Simulation summary

Ba$_{2}$Zn$_{4}$InGe$_{3}$ (P$\bar{4}$m2) was studied in r²SCAN, where its unscreened plasma frequency equals 4.00 eV, its root mean square (RMS) electron velocity on the Fermi surface equals 7.66 ×10⁵ m/s, its ρ$_{0λ}$ product equals 26.8 ×10⁻¹⁶ Ω m², its min. plasma freq. equals 1.42 eV, its maximum plasma energy ħω_p equals 4.79 eV and its product of resistivity and electron mean free path along the most favourable axis equals 19.3 ×10⁻¹⁶ Ω m².

Within r²SCAN, MgRh$_{5}$Ga$_{4}$ (P4/mmm) is found to have an unscreened plasma frequency of 4.40 eV, a root mean square (RMS) electron velocity on the Fermi surface of 7.41 ×10⁵ m/s, a ρ$_{0λ}$ product of 22.6 ×10⁻¹⁶ Ω m², a min. plasma freq. of 3.63 eV, a maximum plasma energy ħω_p of 4.74 eV and a product of resistivity and electron mean free path along the most favourable axis of 19.9 ×10⁻¹⁶ Ω m².

Within r²SCAN, Cs$_{2}$CaZn$_{3}$F$_{12}$ (R$\bar{3}$m) is found to have an unscreened plasma frequency of 1.23 eV, a root mean square (RMS) electron velocity on the Fermi surface of 1.84 ×10⁵ m/s, a ρ$_{0λ}$ product of 64.9 ×10⁻¹⁶ Ω m², a min. plasma freq. of 0.43 eV, a maximum plasma energy ħω_p of 1.48 eV and a product of resistivity and electron mean free path along the most favourable axis of 45.7 ×10⁻¹⁶ Ω m².

MnAl2 (Pnma) was studied in r²SCAN, where its unscreened plasma frequency equals 2.46 eV, its root mean square (RMS) electron velocity on the Fermi surface equals 2.99 ×10⁵ m/s, its ρ$_{0λ}$ product equals 26.0 ×10⁻¹⁶ Ω m², its min. plasma freq. equals 2.22 eV, its maximum plasma energy ħω_p equals 2.70 eV and its product of resistivity and electron mean free path along the most favourable axis equals 22.0 ×10⁻¹⁶ Ω m².

Sr$_{2}$Pd$_{4}$CuSb$_{3}$ (P$\bar{4}$m2) was studied in r²SCAN, where its unscreened plasma frequency equals 4.22 eV, its root mean square (RMS) electron velocity on the Fermi surface equals 5.78 ×10⁵ m/s, its ρ$_{0λ}$ product equals 16.8 ×10⁻¹⁶ Ω m², its min. plasma freq. equals 3.49 eV, its maximum plasma energy ħω_p equals 4.55 eV and its product of resistivity and electron mean free path along the most favourable axis equals 14.2 ×10⁻¹⁶ Ω m².

Within r²SCAN, η6-Cu$_{5}$Sn$_{4}$ is found to have an unscreened plasma frequency of 5.41 eV, a root mean square (RMS) electron velocity on the Fermi surface of 7.88 ×10⁵ m/s, a ρ$_{0λ}$ product of 14.2 ×10⁻¹⁶ Ω m², a min. plasma freq. of 5.09 eV, a maximum plasma energy ħω_p of 5.70 eV and a product of resistivity and electron mean free path along the most favourable axis of 13.2 ×10⁻¹⁶ Ω m².

Within r²SCAN, Cr4RuIr3 (I4/mmm) is found to have an unscreened plasma frequency of 4.96 eV, a root mean square (RMS) electron velocity on the Fermi surface of 3.17 ×10⁵ m/s, a ρ$_{0λ}$ product of 7.22 ×10⁻¹⁶ Ω m², a min. plasma freq. of 4.47 eV, a maximum plasma energy ħω_p of 5.18 eV and a product of resistivity and electron mean free path along the most favourable axis of 6.76 ×10⁻¹⁶ Ω m².

Within r²SCAN, AgTi$_{3}$S$_{6}$ (P$\bar{3}$1c) is found to have an unscreened plasma frequency of 2.21 eV, a root mean square (RMS) electron velocity on the Fermi surface of 3.03 ×10⁵ m/s, a ρ$_{0λ}$ product of 32.5 ×10⁻¹⁶ Ω m², a min. plasma freq. of 1.04 eV, a maximum plasma energy ħω_p of 2.60 eV and a product of resistivity and electron mean free path along the most favourable axis of 23.7 ×10⁻¹⁶ Ω m².